compound	symmetry	case	method	remark	result
SnCu₃	-	(001) surface slab, around 10 angstroms thick, outermost tin swapped out for titanium	optB88-vdW	-	density of states within about 0.2 eV of the Fermi energy 0.721 states/eV per atom
ZnAgAuPt	P4mm	(110) slab, 8.1 Å thick film	r²SCAN	doubtful	density of states within about 0.2 eV of the Fermi energy 0.342 states/eV per atom
Ag₃Au₂Pd₂	C2/m	(100) slab, 8.8 Å thick film	r²SCAN	-	density of states within about 0.2 eV of the Fermi energy 0.260 states/eV per atom
Rh₂Ti	Pnma	(100) slab, 10.5 Å thick film	HSE12s	-	density of states within about 0.2 eV of the Fermi energy 0.483 states/eV per atom
Ta₂TiGe₂	P4/mbm	(100) slab, 13.4 Å thick film	HSEsol	-	density of states within about 0.2 eV of the Fermi energy 0.396 states/eV per atom
Mo₂V₃	R3̄m	(112̄0) slab, 6.3 Å thick film	HISS	-	density of states within about 0.2 eV of the Fermi energy 0.866 states/eV per atom
Au₄ZrSc₅	P4/mmm	(101) slab, 9.8 Å thick film	mBEEF	-	density of states within about 0.2 eV of the Fermi energy 1.046 states/eV per atom
RuCrNbTa	P4mm	(110) slab, 4.4 Å thick film	MS-PBEl	-	density of states within about 0.2 eV of the Fermi energy 1.101 states/eV per atom; electron spin polarization in an energy window around E_F -36.79 %; maximum local spin moment 2.192 μ_B
Mo₈Ta	I4/mmm	-	r2SCAN+SOC	-	density of states within about 0.2 eV of the Fermi energy 0.515 states/eV per atom
Au₈Rh	I4/mmm	(001) slab, 4.1 Å thick film	PBEsol	doubtful	density of states within about 0.2 eV of the Fermi energy 0.733 states/eV per atom
Pd8Au	I4/mmm	(100) surface, 12.4 Å film	HSE06	doubtful	density of states within about 0.2 eV of the Fermi energy 1.182 states/eV per atom
HfPdSb	Pnma	(010) surface, 6.5 Å film	r²SCAN	-	density of states within about 0.2 eV of the Fermi energy 0.431 states/eV per atom